Simulation summary

compound & symmetry & theory & atomic volume [A^3/atom] \\
\hline
rhombohedral ordered Zn0.75Hg0.25Te & R3m & DFT-r2SCAN & 30.2 \\